Calculated properties

| formula | space group | system | functional | remark | result |
|---|---|---|---|---|---|
| Al₇P₄As₃ | P1 | neutral point defect Pᵢ, simulation box of 28 atoms | r2SCAN meta-GGA | - | net magnetic moment of the simulation cell (spin only) 1 μ_B; maximum local spin moment 0.166 μ_B |
| Al₅As₃Se₃ | Pm | neutral point defect Asᵢ, simulation box of 33 atoms | mTASK | - | net magnetic moment of the simulation cell (spin only) 1 μ_B; maximum local spin moment 0.338 μ_B |
| W₂Ba₃O₉ | R3̄c | point defect Rb(Ba), 1 of 6 replaced | WC | - | net magnetic moment of the simulation cell (spin only) 1 μ_B; maximum local spin moment 0.603 μ_B |
| Ga₄PAs₃ | P4̄m2 | neutral point defect V(P), simulation box of 32 atoms | HSE06 hybrid DFT | doubtful | net magnetic moment of the simulation cell (spin only) 0.000 μ_B; maximum local spin moment 0.000 μ_B |
| GdNbO4 | C2/c | Ru substituting for Nb, 1 in 4 | SCAN+rVV10 | doubtful: a missing or small moment may come from starting with too little spin, or none | net magnetic moment of the simulation cell (spin only) 29 μ_B |
| BiSrO₂Cl | P2₁/m | neutral point defect V(Cl), simulation box of 30 atoms | r2SCAN+D3(BJ) | - | net magnetic moment of the simulation cell (spin only) 1 μ_B; maximum local spin moment 0.032 μ_B |
| Mn4SnO8 | C2/m | P substituting for O (site 2 of 3), 1 in 16 | DFT-LDA | not the ground state; doubtful | net magnetic moment of the simulation cell (spin only) 33 μ_B; maximum local spin moment 4.813 μ_B |
| Cd4SSeTe2 | I-42m | As substituting for Se, 1 in 4 | TPSS | - | net magnetic moment of the simulation cell (spin only) 0.975 μ_B; maximum local spin moment 0.224 μ_B |
| Ni₃ZrS₃ | R3̄ | point defect Al(Ni), 1 of 12 replaced | HSE06 hybrid DFT | - | net magnetic moment of the simulation cell (spin only) 4.523 μ_B; maximum local spin moment 0.840 μ_B |
| β-platinum dioxide | Pnnm | point defect Al(Pt), 1 of 8 replaced | r2SCAN+rVV10 | doubtful | net magnetic moment of the simulation cell (spin only) 0.214 μ_B; maximum local spin moment 0.016 μ_B |
| Ga₂Ca₂O₅ | Ima2 | point defect Cd(Ga) (4-fold site), Cd doping level: 12.5% | PBE0-1/3 | doubtful | net magnetic moment of the simulation cell (spin only) 1 μ_B |
| LaTaO4 | Cmc21 | Te substituting for Ta, 1 in 4 | r2SCAN+D3(BJ) | - | net magnetic moment of the simulation cell (spin only) 1 μ_B; maximum local spin moment 0.182 μ_B |
| Ti2VO6 | P42/mnm | neutral O vacancy (site 2 of 2), 36-atom cell | r2SCAN meta-GGA | - | net magnetic moment of the simulation cell (spin only) 6 μ_B; maximum local spin moment 1.413 μ_B |
| M'-lutetium tantalate | - | point defect Ce(Lu), 1 of 4 replaced | DFT (PBEsol) | - | net magnetic moment of the simulation cell (spin only) 1 μ_B; maximum local spin moment 0.810 μ_B |
| Ba₃NaSbO₆ | R3̄c | neutral point defect V(Ba), simulation box of 44 atoms | optPBE-vdW | - | net magnetic moment of the simulation cell (spin only) 2 μ_B; maximum local spin moment 0.120 μ_B |
| V₃Ba₂O₉ | P2₁ | point defect K(Ba) (10-fold site), 1 of 4 replaced | DFT (PBEsol) | - | net magnetic moment of the simulation cell (spin only) 1 μ_B; maximum local spin moment 0.380 μ_B |
| ZnSn₃O₄ | Amm2 | point defect Ga(Zn) (site 1 of 2), 1 of 4 replaced | rVV10 | - | net magnetic moment of the simulation cell (spin only) 1 μ_B; maximum local spin moment 0.145 μ_B |
| Zn₅Mg₃S₅Se₃ | Pm | point defect Li(Zn) (site 4 of 5), 1 of 10 replaced | r2SCAN+D3(BJ) | doubtful | net magnetic moment of the simulation cell (spin only) 0.413 μ_B; maximum local spin moment 0.084 μ_B |
| Ga₆N₂P₃As | P3m1 | neutral point defect V(N) (site 1 of 2), simulation box of 36 atoms | r2SCAN meta-GGA | doubtful | net magnetic moment of the simulation cell (spin only) 0.372 μ_B; maximum local spin moment 0.031 μ_B |
| Bi₂MnGeS₆ | R3 | neutral point defect Mn(Bi) (site 2 of 2), simulation box of 30 atoms | DFT-LDA | not the ground state; doubtful: the moment doesn't fit the electron count, so bands are partly filled on this k-mesh | net magnetic moment of the simulation cell (spin only) 14.22 μ_B; maximum local spin moment 3.809 μ_B |
| Na₂BSO₄F₃ | P1̄ | point defect N(O) (site 2 of 4), N doping level: 4.17% | DFT (PBEsol) | doubtful: the cell isn't fully relaxed | net magnetic moment of the simulation cell (spin only) 1 μ_B; maximum local spin moment 0.479 μ_B |
| Al₂GaInN₄ | P4̄2c | neutral point defect V(Al) (site 1 of 2), simulation box of 32 atoms | r2SCAN+rVV10 | - | net magnetic moment of the simulation cell (spin only) 3 μ_B; maximum local spin moment 0.562 μ_B |
| Bi₄Sc₂Ba₃ | C2/m | neutral point defect V(Bi) (6-fold site), simulation box of 27 atoms | r2SCAN meta-GGA | - | net magnetic moment of the simulation cell (spin only) 3 μ_B; maximum local spin moment 0.779 μ_B |
| Nb₃HfO₆ | R3̄ | point defect Br(O) (3-fold site), 1 of 24 replaced | DFT (PBEsol) | - | net magnetic moment of the simulation cell (spin only) 0.998 μ_B; maximum local spin moment 0.180 μ_B |
| HgMg₃Se₄ | Pmn2₁ | point defect Ag(Hg), 1 of 4 replaced | DFT (PBEsol) | doubtful: the moment doesn't fit the electron count, so bands are partly filled on this k-mesh | net magnetic moment of the simulation cell (spin only) 0.794 μ_B; maximum local spin moment 0.127 μ_B |
| MoW₃S₅Te₃ | P3m1 | point defect Sc(W) (site 1 of 3), 1 of 9 replaced | rVV10 | doubtful | net magnetic moment of the simulation cell (spin only) 0.138 μ_B; maximum local spin moment 0.017 μ_B |
| InCo | P6/mmm | point defect Zn(In) (site 2 of 2), 1 of 18 replaced | DFT (PBEsol) | doubtful | net magnetic moment of the simulation cell (spin only) 16.54 μ_B |
| hexagonal potassium bismuthide | P6₃/mmc | point defect S(Bi), 1 of 6 replaced | HSE06 hybrid DFT | doubtful | net magnetic moment of the simulation cell (spin only) 0.993 μ_B |
| barium nickelate | P6₃mc | point defect Ti(Ba), 1 of 6 replaced | TASK | - | net magnetic moment of the simulation cell (spin only) 1.996 μ_B; maximum local spin moment 0.601 μ_B |
| wurtz-stannite Cu₂MgSiS₄ | - | point defect Ta(Cu), 1 of 8 replaced | OFR2 | - | net magnetic moment of the simulation cell (spin only) 2 μ_B; maximum local spin moment 0.895 μ_B |
| cesium tetrachloroplatinate | P4/mmm | neutral point defect V(Cs), simulation box of 28 atoms | r2SCAN+rVV10 | - | net magnetic moment of the simulation cell (spin only) 1 μ_B; maximum local spin moment 0.142 μ_B |
| CaF2 | P-62m | neutral Ca vacancy (site 2 of 2), 27-atom cell | WC | - | net magnetic moment of the simulation cell (spin only) 2 μ_B; maximum local spin moment 0.298 μ_B |